DFT results

Q: What does DFT-r2SCAN give for InMg5 (space group Cmmm, #65)?
A: The avg. Bader vol. (Mg) is 15.7 Å^3 and the avg. Bader vol. (In) is 56.1 Å^3.

Task: estimate the DFT-r2SCAN result for LiAc4AuO8 (space group Cmmm).
Answer: electric field gradient Vzz at Li 0.32 ×10²¹ V/m², asymmetry parameter of the electric field gradient at Li 0.01, magnitude of the Li quadrupole coupling constant 0.314 MHz and position of the highest-frequency peak in the lithium NQR spectrum 0.157 MHz

Q: What does r²SCAN shifted to the HSE06 gap give for BeMgSe2 (space group I-42d, #122)?
A: The RI at 589 nm (polarization ⊥ c) is 2.31 and the refractive index n in the crystallographic c direction at λ = 589 nm is 2.30.

Q: What does DFT-r2SCAN give for MnZrSi (space group P-62m, #189)?
A: The avg. Bader vol. (Zr) is 14.4 Å^3, the avg. Bader vol. (Mn) is 14.0 Å^3 and the avg. Bader vol. (Si) is 20.4 Å^3.

Task: estimate the r²SCAN+rVV10 result for HgNaCsS2 (space group Cmme, #67).
Answer: E_hull 0.0 meV per atom, crystal binding energy relative to isolated atoms 2.77 eV atom⁻¹, ρ 4.73 g/cm³ and formation enthalpy with spin-orbit coupling -1.021 eV atom⁻¹

Q: What does DFT-HSE06 give for La3O7As (space group C2/m, #12)?
A: The computed smallest valence-to-conduction band separation at the same k-point is 5.34 eV and the computed band gap with SOC is 5.34 eV.

Q: What does DFT-r2SCAN give for MgLa2S3 (space group P-3m1, #164)?
A: The imaginary part of the dielectric constant due to interband transitions at 3 eV is 2.7 and the imaginary part of the dielectric constant due to interband transitions at 5 eV is 5.6.

Q: What does r²SCAN+rVV10 give for Y2SrSe4 (space group Cmcm, #63)?
A: The bulk modulus divided by modulus of rigidity is 1.98, the longitudinal sound velocity is 4.45 km s⁻¹, the transverse wave speed cT is 2.44 km s⁻¹, the mean sound velocity vm is 2.72 km s⁻¹, the Debye temperature (ΘD) is 268 K and the κ_min is 0.57 W m⁻¹ K⁻¹.